Computed values

CdSb₂ (space group I4₁22) / r2SCAN+rVV10 / density: 6.27 g/cm³ / E_hull (compound itself excluded from the hull): 20 meV/atom / E_coh per atom: 2.34 eV/atom
ruthenium monophosphide (RuP) (space group Pnma) / r²SCAN / density: 8.13 g/cm³ / E_hull (compound itself excluded from the hull): -25 meV/atom / E_coh per atom: 5.47 eV/atom / density of states at the Fermi energy: 0.19 per eV per atom [experiment: density = 8.194 g/cm³ (x-ray)]
Nb₆HgAl (space group P4/nmm) / r²SCAN / density: 8.98 g/cm³ / E_hull (compound itself excluded from the hull): 88 meV/atom / E_coh per atom: 5.37 eV/atom / density of states at the Fermi energy: 0.67 per eV per atom
WPtZn (space group F-43m) / r²SCAN / density: 14.30 g/cm³ / E_hull (compound itself excluded from the hull): 467 meV/atom / E_coh per atom: 4.99 eV/atom / density of states at the Fermi energy: 0.04 per eV per atom
CaMg7Ni2O10 (space group C2/m) / r²SCAN / density: 4.19 g/cm³ / E_hull (compound itself excluded from the hull): 46 meV/atom / E_coh per atom: 5.19 eV/atom
Zr₃CoAs₂ (space group Pnma) / r²SCAN / density: 7.43 g/cm³ / E_hull (compound itself excluded from the hull): 38 meV/atom / E_coh per atom: 5.56 eV/atom / density of states at the Fermi energy: 0.53 per eV per atom
NaSr4GaAs2Te3 (space group P21/c) / r2SCAN+rVV10 / density: 4.69 g/cm³ / E_hull (compound itself excluded from the hull): 26 meV/atom / E_coh per atom: 3.81 eV/atom
Mo3As5Te2 (space group I4/mmm) / r2SCAN+rVV10 / density: 8.12 g/cm³ / E_hull (compound itself excluded from the hull): 32 meV/atom / E_coh per atom: 4.06 eV/atom